Calculations on a (10-10) film of Mg3RhCu2In3 (about 13 Å thick (on the ordered crystal's own axes), with Ga for the outermost In) with HSE yield a calculated E_g of 0.0 eV.

With HSE, we obtain for Bi2 Pb1 Po4 (R-3m, rhombohedral) a calculated E_g of 0.3 eV.

Calculations on β-KBH4 with r²SCAN yield a calculated E_g of 6.5 eV.

With r2SCAN+rVV10, we obtain for Ag1 Co2 Cu1(11-20) surface (R3m, rhombohedral) (7.8 Å film) a calculated E_g of 0.0 eV.

With optB88-vdW, we obtain for HfSe (I41md) (remark: doubtful: the gap is so narrow that the bands may be crossed or inverted) a calculated E_g of 0.0 eV.

Experimentally, Si0.5Ge0.5 (alloy, amorphous) has an optical gap of 1.45 eV (film, hydrogenated a-Si,Ge:H, about 50 at.% Ge, glow discharge, Tauc plot). With GGA-PBEsol, we obtain for Ge1 Si1 (P2_1/m, monoclinic) a calculated E_g of 0.3 eV.

Calculations on Fe5 Ru1 Si3 Ti3 (Imm2, orthorhombic) with HSE yield a calculated E_g of 1.7 eV.

With SOGGA, we obtain for Ba1 La2 N2 Se2 Sr1 (Pc, monoclinic) a calculated E_g of 1.1 eV.

Calculations on CrGa2Sb2 (Ibam) with HSE yield a calculated E_g of 0.0 eV.

Calculations on As2 Si1 Sr1(1 1 0) surface (I-42d, tetragonal) (10.1 Å film) with N12-SX yield a calculated E_g of 1.8 eV.

With HSE, we obtain for NiAs-type CoS(10-10) surface (8.6 Å film) a calculated E_g of 0.0 eV.

With r²SCAN, we obtain for β-BaZrF6(1 1 0) surface (12.6 Å film) a calculated E_g of 6.9 eV.